- rutile stannic oxide (#136), point defect Mg_Sn, spin-polarized, total moment 1 μB at charge state -1 and 0 μB at charge state -2: HSE (−1/−2) defect level above the top of the valence band 1.20 eV, (−1/−2) defect level below the bottom of the conduction band 1.66 eV
- bare Rh(111) surface, N atom (in CH3N; bonded to C, and to 3 Rh of the surface) of the adsorbed product of the step NMe2* → NMe* + CH3* (earlier: NMe2 is adsorbed alone), 1.01 nm⁻² coverage: PBEsol ΔSCF on r²SCAN+rVV10 geometries (remark: its lab check passed, but had no case like this; the product may have lower forms) binding energy of the N 1s photoemission line (zero at the Fermi level, calibrated using one measured line) 398.32 eV
- germanium (#227), ordered Si-for-Ge substitution (1 per 16 Ge sites), Ge15Si (F-43m), uncharged cell, pure shear stress on (111) along [11-2], other stresses zero: r²SCAN shear stress (true) at 21% applied shear strain 6.16 GPa, shear stress (true) at 24.5% applied shear strain 6.34 GPa, shear stress (true) at 28% applied shear strain 6.40 GPa, shear stress (true) at 31.5% applied shear strain 6.37 GPa, shear stress (true) at 35% applied shear strain 6.22 GPa
- zirconium mononitride (#225), free-standing wire, 0.45 nm across and running along [100],, 6-atom Zr3N3 repeat unit, axial transport at 300 K: PBEsol + non-self-consistent spin-orbit coupling on rescaled r²SCAN geometries (remark: not checked against measurements; run without spin, though it may be magnetic) conductance in the ballistic limit (Fermi energy shifted by -0.2 eV) 1.00 G₀, conductance in the ballistic limit (Fermi energy shifted by -0.1 eV) 1.02 G₀, conductance in the ballistic limit (Fermi energy shifted by +0.1 eV) 1.98 G₀, conductance in the ballistic limit (Fermi energy shifted by +0.2 eV) 2.01 G₀
- aqueous cleavage of the Si-As bond of SiH2(OH)-AsH2 (a cluster model of arsenic-doped silicon) by HF2⁻ with NH4⁺, explicit solvation by 3 extra waters, 1 molar etchant in preassociated form, associative channel: ωB97M-V/C-PCM//B3LYP-D4 (remark: this method missed its lab check; the change with temperature is unreliable) log10(k_Eyring/s⁻¹) per bond at 80 °C with 1 mol/L pre-associated etchant 4.1
- the first transition state in the aqueous cleavage of the Si-O bond of Si(OH)3-OH by acid hydrolysis with H3O⁺, 1 further explicit water, etchant at 1 mol/L, associative path; at this point: Si-O forms and H transfer: ωB97M-V/SMD//B3LYP-D4 Wiberg bond index of the Si–O bond to the leaving group 0.50, net atomic charge of the silicon centre from intrinsic atomic orbitals 1.93 e, IAO atomic charge on the departing O atom -0.71 e, Wiberg index of the developing Si···O bond 0.23
- β-gallium(III) oxide (#12), Mg_Ga-Ga_i pair, charge 0, on the Ga site with 6 O at 1.94 to 2.08 Å, atom: Ga with 3 O at 1.79 to 1.94 Å, 1 Ga at 2.22 Å and 1 Mg at 2.56 Å, part of the defect: HSE06 ΔSCF on r²SCAN geometries (remark: such values missed their lab check, which had only other elements) Ga 2p core-level binding energy shift relative to the average over Ga sites in the perfect crystal -0.73 eV
- a-GaZnO (Ga:Zn = 1:2), Ga atom (neighbours O at 1.79, 1.82 and 1.86 Å; H at 1.68 Å; nearest metal Zn at 3.17 Å; 1.68 Å from the defect) at an O vacancy holding one H (charge +1; as H on metal; the missing O was bonded to 1 Ga and 2 Zn; nearest metals Ga at 1.8 Å, Zn at 1.9 Å, Zn at 2.4 Å, Zn at 3.3 Å and Zn at 3.4 Å): r²SCAN (remark: not checked against measurements; a learned potential made the glass; without the cell's charged background, about 0.2 eV higher per unit of positive charge; with the core hole its sign may differ) initial-state Ga 1s core-level shift (CLS) from the mean Ga binding energy in the defect-free film 0.04 eV, initial-state Ga 1s core-level binding energy shift relative to the same atom in the defect-free structure 0.81 eV